Calculated properties

Formula & System & Functional & Remark & Result \\
\hline
SiO$_{2}$/4H-SiC (polar faces, model 3) & Si atom (bonded to 4 C at 1.83 to 1.89 Å; 1.8 Å from the defect's centre; 1.4 Å into the 4H-SiC from the interface at the C face (000-1) of 4H-SiC) at a C dangling bond (backed by three Si) (charge 0; spin moment 1 μB; 1.0 Å into the 4H-SiC from the interface at the C face (000-1) of 4H-SiC) in a stack & PBEsol ΔSCF on HSE06 geometries & atoms' shifts narrowly missed their lab check; one small model of the interface; the frozen core made Si's shifts 12% too large in test molecules & Si 2p binding energy shift due to initial-state effects, relative to the line averaged over the 4H-SiC interior before the defect is introduced -0.34 eV; Si 2p CLS, final-state part (ref. mean line inside defect-free 4H-SiC) 0.06 eV \\
Si$_{3}$N$_{4}$ on polar GaN surfaces & Si atom (bonded to 3 N at 1.68 to 1.73 Å and 1 Si at 2.30 Å; 2.0 Å from the defect's centre; 5.1 Å into the amorphous Si3N4 from the interface at the N face (000-1) of GaN) at an N vacancy (charge 0; spin moment 1 μB; 5.1 Å into the amorphous Si3N4 from the interface at the Ga face (0001) of GaN) in a stack & PBEsol ΔSCF on HSE06 geometries & atoms' shifts narrowly missed their lab check; one small model of the interface; includes a wider rearrangement of the stack; atoms move off their sites; the frozen core made Si's shifts 12% too large in test molecules & initial-state component of the Si 2p CLS vs. the same atom in the defect-free cell -0.91 eV; final-state relaxation contribution to the Si 2p BE shift vs. the same atom with no defect -0.14 eV \\